Computed values

formula; case; method; remark; reactant-state energy relative to the separated neutral dangling bond, H2 gas molecule and hole at the top of the Si0.5Ge0.5 valence band [eV]
a Ge dangling bond (backed by two Si and one Ge) near the interface of SiO2 on relaxed Si0.5Ge0.5(001); 0.9 Å into the Si0.5Ge0.5 from interface 1, total charge +1, reaction: Ge-H + H on an anion → bare Ge + H2; HISS; "one path at one site in one model; the reactants have a lower arrangement; the same calculation in HSE06 missed its lab check"; 0.02